Computed values

bilayer of BiTeI (Te-Bi-I from the bottom) sliding from AbC AcB to AbC BaC stacking, sites lettered from the bottom, anions in capitals / r2SCAN+rVV10 (remark: not checked against measurements) / magnitude of the vacuum-level difference across a freestanding BiTeI layer on this lattice 0.380 V / change in the electrostatic potential offset (upper vacuum plateau minus lower) -28.2 mV / 2D switchable OOP polarization (half the absolute change in dipole moment per area) 0.125 pC/m / E_b in AbC BaC stacking 13.70 meV/Å^2 / sliding barrier out of AbC BaC stacking 20.08 meV per unit cell / sliding barrier per area out of AbC BaC stacking 1.224 meV/Å^2